First-principles data

Crystal	Symmetry	Method	Result
Mn2Nb6Ti	C2/m, no. 12	r²SCAN	shortest Nb–Nb distance 2.72 Å; first-neighbor distance r(Ti–Mn) 2.78 Å
Au2Pd7Ta3	I4/mmm, no. 139	r²SCAN	shortest Pd–Pd distance 2.78 Å; first-neighbor distance r(Ta–Au) 2.78 Å; first-neighbor distance r(Ta–Pd) 2.78 Å
GaPdPt	Pnma, no. 62	r²SCAN	first-neighbor distance r(Pd–Ga) 2.56 Å; first-neighbor distance r(Pt–Ga) 2.56 Å
Cl6CrH2	C2/c, no. 15	r²SCAN+U+rVV10	first-neighbor distance r(H–Cl) 1.30 Å; first-neighbor distance r(Cr–Cl) 2.17 Å
BaAg2SbCl8	P-1	r²SCAN+rVV10	first-neighbor distance r(Ag–Cl) 2.52 Å; first-neighbor distance r(Sb–Cl) 2.56 Å; first-neighbor distance r(Ba–Cl) 2.99 Å
F8HgK6	R-3, no. 148	r²SCAN	first-neighbor distance r(Hg–F) 2.32 Å; first-neighbor distance r(K–F) 2.64 Å
MnPdSb6	C2/m, no. 12	r²SCAN+rVV10	first-neighbor distance r(Mn–Sb) 2.67 Å; first-neighbor distance r(Pd–Sb) 2.68 Å
GdNi2GeSi	I4mm	r²SCAN	first-neighbor distance r(Ni–Si) 2.28 Å; first-neighbor distance r(Ni–Ge) 2.36 Å; first-neighbor distance r(Gd–Ge) 3.09 Å